Calculated properties

At the DFT-PBEsol level, Bi substituting for Zr in SrZrO3 (Pnma) (1 in 8) (remark: doubtful) shows a ΔE_sub of 8.03 eV.
At the HSE12s level, FePt4 (I4/m) shows a magnetization M of 1.12 μ_B/atom.
At the HSEsol level, the (100) face of Ir₂Mo (Pnma) (9.5 Å thick) shows a calculated bandgap of 0.00 eV.
At the DFT-PBEsol level, the (100) face of LaCa₅N₄ (C2/m) (15.2 Å thick) shows a surface energy per unit area of 0.59 J/m^2.
At the PET-OMat-S (machine-learned potential) level, the (001) face of NiRh₄ (Immm) (6.6 Å thick) shows a surface energy per unit area of 2.32 J/m^2.
According to DFT (r2SCAN), ZrRhPdAl (I-4m2) (remark: doubtful: the average over energy may be far from the value at the Fermi level itself, and can even change the other way) has an electronic density of states near the Fermi level (within about 0.4 eV) of 0.506 states/eV per atom.
According to B1WC, SnGeS2 (P21/c) has a calculated bandgap of 1.70 eV.
At the r2SCAN+rVV10 level, Rh_{Pt} in PtSr₂H₄ (I4/mmm) (substituted fraction x = 1/5) (remark: doubtful: differences from other cells or methods may come from unequal k-meshes, smearings or other settings) shows a maximum spin magnetic moment on a single atom of 0.602 Bohr magnetons.
At the optB88-vdW level, the (100) surface of KGaPo2 (I4/mcm) (8.7 Å film) (remark: doubtful: it includes the strain energy of another functional's geometry) shows a surface energy per unit area of 0.33 J/m^2.
At the DFT (r2SCAN) level, Na_{Ca} in Ni₂YCaAs₂ (P-3m1) (substituted fraction x = 1/4) shows a ΔE_sub of 1.78 eV.
At the DFT (r2SCAN) level, W_{Cu} in chalcopyrite copper aluminum telluride (substituted fraction x = 1/8) shows a total magnetic moment per cell of 1 Bohr magnetons and a maximum spin magnetic moment on a single atom of 0.466 Bohr magnetons.
According to PET-OMat-S+D3(BJ) (machine-learned potential), Ga_{Sn} (next to 2 S and 4 Se) in SnHfSSe₃ (P2/m) (substituted fraction x = 1/4) has a ΔE_sub of 0.37 eV.
According to DFT (r2SCAN), Sn₂Zn₂As₃Sb (C2) has a calculated HOMO-LUMO gap of 0.123 eV.
According to PET-MAD-S 1.6 (machine-learned potential), Sn₂STe (Pmc2₁) has a bulk modulus K of 23 GPa.
According to r2SCAN+rVV10, Te_{In} in InBi (indium bismuthide) (P4/nmm) (substituted fraction x = 1/16) has an electronic density of states near the Fermi level (within about 0.4 eV) of 0.308 states/eV per atom.
According to HSE12s, Pt5Cu2Ga (Pbam) has an electronic density of states near the Fermi level (within about 0.4 eV) of 0.394 states/eV per atom.
At the DFT (r2SCAN) level, V_{Pd}× in ZnNiPd₂ (P4/mmm) (32 atoms/cell) shows an electronic density of states near the Fermi level (within about 0.4 eV) of 0.656 states/eV per atom, a spin polarization P close to the Fermi level of -59.36 %, a total magnetic moment per cell of 6.718 Bohr magnetons and a maximum spin magnetic moment on a single atom of 0.839 Bohr magnetons.
At the N12 level, the (10-11) face of Ni₂PdSi₄ (R-3m) (12.6 Å thick) (remark: doubtful: it includes the strain energy of another functional's geometry) shows a surface energy per unit area of 1.52 J/m^2.
According to hybrid DFT (HSE06), Oᵢ× in Zn₆Pt₅ (Immm) (33 atoms/cell) has an electronic density of states near the Fermi level (within about 0.4 eV) of 0.198 states/eV per atom.
According to DFT (r2SCAN), Hf substituting for Y in YSc2Pd4In (R-3m) (1 in 4) has a ΔE_sub of 0.13 eV.
At the DFT (r2SCAN) level, Al substituting for Zn (site 1 of 3) in Mg3La2Zn3 (R3m) (1 in 12) shows an electronic density of states near the Fermi level (within about 0.4 eV) of 0.408 states/eV per atom.
According to PET-OMAD-S (machine-learned potential), Ge_{Sb} in HgSbP (P3m1) (substituted fraction x = 1/9) has a ΔE_sub of -0.03 eV.
According to DFT (r2SCAN), Co6Zn2CdSi3 (Cmmm) has an electronic density of states near the Fermi level (within about 0.4 eV) of 0.510 states/eV per atom, a G_H of 98.73 GPa, a polycrystalline Young's modulus (Hill) of 253.1 GPa, an energy of mixing ΔE_mix (reference states: Co₂ZnSi and Co₂CdSi, both in space group P4/mmm) of 19.98 meV/atom, an isotropic Poisson ratio (VRH) of 0.282 and a speed of sound (longitudinal, polycrystalline) of 6.264 km s⁻¹.
At the r2SCAN+SOC level, the (11-20) face of Ti₂NSb (P6₃/mmc) (8.0 Å thick) shows an electronic density of states near the Fermi level (within about 0.2 eV) of 0.610 states/eV per atom.
At the hybrid DFT (HSE06) level, a slab cut parallel to the (110) plane of FeLiCs₂Cl₆ (~14 Å thick, outermost Cl replaced by I) shows an electronic density of states near the Fermi level (within about 0.2 eV) of 0.114 states/eV per atom, a spin polarization P close to the Fermi level of -64.67 % and a maximum spin magnetic moment on a single atom of 4.175 Bohr magnetons.
According to hybrid DFT (HSE06), a (010) film of Sr2Zn3O5 (about 8 Å thick (on the ordered crystal's own axes), with Mg for the outermost Zn) has a calculated bandgap of 3.18 eV.
According to hybrid DFT (HSE06), the (010) surface of Co2Ag3Al3 (Cm) (5.7 Å film) has an electronic density of states near the Fermi level (within about 0.2 eV) of 0.234 states/eV per atom, a spin polarization P close to the Fermi level of 2.97 % and a maximum spin magnetic moment on a single atom of 1.964 Bohr magnetons.
At the hybrid DFT (HSE06) level, V_{Te}× in Zn₄S₃Te (P-4m2) (32 atoms/cell) shows a calculated maximum gap around the Fermi energy of 1.915 eV and a calculated HOMO-LUMO gap of 1.915 eV.
At the DFT (r2SCAN) level, GaPdRuHf (I-4m2) shows an electronic density of states near the Fermi level (within about 0.4 eV) of 0.289 states/eV per atom.
According to OFR2, AlSc₂Se (R-3m) has an electronic density of states near the Fermi level (within about 0.4 eV) of 0.416 states/eV per atom.
At the r2SCAN+rVV10 level, IrCu6 (P-1) shows an electronic density of states near the Fermi level (within about 0.4 eV) of 0.480 states/eV per atom.
At the DFT-PBEsol level, Ni₄PtPd₃Fe₆ (P1) shows a theoretical density of 10.55 g/cc, an average nearest-neighbor distance of 2.517 Å, a cell parameter a of 4.509 Å, a unit-cell edge length b of 6.759 Å, a lattice constant c of 6.841 Å and an average distance from Pt to its 12 nearest neighbors of 2.591 Å.